formula, method, energy relative to the P6522 phase [meV/atom]
high quartz (SiO2), non-SCC DFTB (tight binding), -18.30